compound  space group  case  theory  remark  result
hafnium digermanide  C2/c, #15  germanium-site arsenic (6-fold site), substituted fraction x = 1/20  r²SCAN  -  DOS near E_F (about ±0.4 eV) 0.311 states/eV per atom
AuPt6W  P4/mmm, #123  gold-site copper, substituted fraction x = 1/4  r²SCAN  -  lattice parameter along the a axis 3.965 angstrom; c-axis length 7.822 angstrom; average distance from the impurity site to the 12 nearest atoms 2.791 angstrom; lattice volume change on a per-atom basis -1.066 %
HgAu2SiSTe2Se  Cm, #8  -  r²SCAN  doubtful: the cell and its end members may not have kept one structure  ΔE_mix vs. Cm Au2HgSiSSe3 and Cm Au2HgSiSTe3 4.122 meV/atom
Ti3MoIr2  Cmmm  -  PBEsol  -  DOS near E_F (about ±0.2 eV) 0.436 states/eV per atom
Ca2HfO4  Pbam  (100) surface, 11.4 Å film  r²SCAN  -  surface formation energy 1.56 J/m²
Sn3TiSSe7  P3m1, #156  selenium-site nitrogen (site 4 of 7), substituted fraction x = 1/28  HSE06  -  calculated width of the largest electronic gap close to E_F 0.639 eV; calculated gap between the highest occupied and lowest unoccupied levels 0.639 eV; net spin magnetic moment per cell 1 μ_B; maximum atom-resolved spin moment 0.781 μ_B
Sn4S5SeTe2  Pm, #6  sulfur-site arsenic (site 5 of 5), substituted fraction x = 1/10  optPBE-vdW  doubtful: it includes the strain energy of another functional's geometry  substitutional energy 0.96 eV
Cu2MgBa  R-3m, #166  magnesium-site gallium, substituted fraction x = 1/8  optB88-vdW  doubtful: it includes the strain energy of another functional's geometry  substitutional energy -0.39 eV
strontium trisulfide  Aea2, #41  (100)-oriented surface, 10.1 Å thick  HSE06  -  calculated E_g 2.09 eV
NiCaGe  P4/nmm, #129  (100)-oriented surface, 6.2 Å thick  PBEsol  -  surface formation energy 1.01 J/m²
Ga4V2Zr  I4/mmm, #139  (101)-oriented surface, 8.0 Å thick  r²SCAN  -  calculated E_g 0.00 eV
VNaO2F2  P21, #4  vanadium-site tantalum, substituted fraction x = 1/4  MS-B86bl  -  calculated width of the largest electronic gap close to E_F 2.765 eV; calculated gap between the highest occupied and lowest unoccupied levels 2.765 eV
tribarium silicate  I4/mcm, #140  -  evGW0@PBEsol  -  calculated width of the largest electronic gap close to E_F 5.275 eV; calculated gap between the highest occupied and lowest unoccupied levels 5.275 eV
L21 AlCu2Mn  -  (110)-oriented surface, 8.3 Å thick  HSE06  -  workfunction 4.48 eV
BiInAuNi3  P3m1, #156  (11-20)-oriented surface, 4.4 Å thick  r²SCAN  -  surface formation energy 0.76 J/m²
potassium monophosphide  P212121, #19  (100)-oriented surface, 9.0 Å thick  PBEsol  -  CBM depth below vacuum 2.39 eV
Mo2S2SeTe  Cm, #8  two-dimensional (2D) nanosheet, 1 ML  HSEsol  doubtful  E_vac − E_VBM 6.10 eV
IrMnCrSi  F-43m, #216  silicon-site nickel, substituted fraction x = 1/8  r2SCAN+rVV10  -  DOS near E_F (about ±0.4 eV) 0.359 states/eV per atom; electron spin polarization in an energy window around E_F 76.08 %; net spin magnetic moment per cell 60 μ_B; maximum atom-resolved spin moment 3.879 μ_B
VMo2WTe8  P-6m2, #187  neutral hydrogen in an interstitial position, 36-atom host supercell  PBEsol+DMFT  -  maximum long-time d-shell magnetic moment in the paramagnetic phase 0.481 μ_B; highest instantaneous on-site magnetic moment of the d electrons 1.911 μ_B
InRuZrSc  P4mm, #99  -  PBEsol  -  calculated E_g 0.00 eV
HgSbTeI  Cm, #8  (010)-oriented surface, 10.6 Å thick  r²SCAN  -  CBM depth below vacuum 4.14 eV
Sc6IrSb2  P31m  neutral Sb vacancy, 27-atom cell, from the pure elements  LDA  doubtful: it includes the strain energy of another functional's geometry  E_form 4.00 eV
Ge3Si2  C2/c, #15  neutral vacancy on the germanium sublattice (site 3 of 3), germanium-rich, 50 atoms/cell  r²SCAN  -  E_form 3.59 eV
V2CaO5  P21/m, #11  oxygen-site chlorine (next to 3 V), substituted fraction x = 1/20  DD-RSH-CAM  -  calculated width of the largest electronic gap close to E_F 3.031 eV; calculated gap between the highest occupied and lowest unoccupied levels 3.031 eV; net spin magnetic moment per cell 1 μ_B; maximum atom-resolved spin moment 1.510 μ_B
CuGeAsS  R3m  -  HSE12s  doubtful  calculated E_g 0.55 eV
Ba2Cd  I4/mmm  -  HISS  -  calculated E_g 0.00 eV
Fe5AlV2  C222, #21  -  PBEsol  doubtful  net spin moment 0.85 μB per atom
Ga4Ni3PdLa2  P-4m2, #115  neutral vacancy on the gallium sublattice (site 2 of 3), 30-atom host supercell  SOGGA11  -  DOS near E_F (about ±0.4 eV) 0.802 states/eV per atom
Nb3TaHf2C6  P-3m1, #164  neutral tantalum-on-hafnium antisite, relative to the pure elements, supercell of 36 atoms  TM  doubtful: it includes the strain energy of another functional's geometry  E_form 0.94 eV
NiCo2HfSi5  P3m1, #156  neutral nitrogen in an interstitial position, 36-atom host supercell  optB86b-vdW  -  DOS near E_F (about ±0.4 eV) 0.393 states/eV per atom
InAl4P4As  R3m  -  PBEsol  -  bulk modulus B 79 GPa
PdNi4Cu4  I4/mmm  (001) surface, 3.5 Å film  PBEsol  -  surface formation energy 2.15 J/m²